DFT results

## cristobalite-type PNO in No. 24
DFT (r2SCAN) results
CBM effective mass: 0.71 m0

## BaSeP2O8 in No. 12
DFT (r2SCAN) results
remark: doubtful
CBM effective mass: 1.03 m0

## Mg2AgAlS4 in No. 39
DFT (r2SCAN) results
CBM effective mass: 0.26 m0

## XeC2O4F2 in C2/m, at 1.5 GPa
HSE06+D3(BJ) results
CBM effective mass: 2.02 m0

## K2CdGeTe4 in No. 121
DFT (PBEsol) results
CBM effective mass: 0.28 m0

## Sc3AlO6 in No. 146
WC results
CBM effective mass: 2.33 m0

## Ba2SrSn3O9 in No. 123
DFT (PBEsol) results
CBM effective mass: 0.17 m0

## WMoS2Se2 in No. 187
r2SCAN+D3(BJ) results
CBM effective mass: 0.59 m0

## C22H12N2O2S in P-1, at 4 GPa
HSE06+D3(BJ) results
remark: doubtful
CBM effective mass: 3.55 m0

## KNaMnCl6 in P312
SCAN+rVV10 results
remark: doubtful
CBM effective mass: 3.63 m0

## Si5Ge3Sn2 in No. 8
DFT (r2SCAN) results
CBM effective mass: 0.24 m0

## Bi2SbGaS6 in No. 160, pressure: 1.5 GPa
HSE06+D3(BJ) results
CBM effective mass: 0.25 m0